{"formula": "AlAsIn3P3", "sg": "Amm2", "xc": "hybrid DFT (HSE06)", "calculated density [g/cm^3]": 4.489, "mean NN distance [Å]": 2.472, "lattice constant a [Å]": 4.137, "cell parameter along the b axis [Å]": 8.251, "cell parameter along the c axis [Å]": 11.69, "mean In-site bond distance (CN = 4) [Å]": 2.560}